DFT results

According to PBEsol ΔSCF on r2SCAN geometries, the Hf_Al-N_i associate in 2H-aluminum nitride (charge -2, atom: Hf with 5 N at 2.07 to 2.12 Å, part of the defect) (remark: such values missed their lab check, which had only other elements; the frozen core may make Hf's shifts 10 to 20% too large) has a Hf 4f BE shift referenced to the hafnium-on-aluminum defect with charge +1 of -2.28 eV.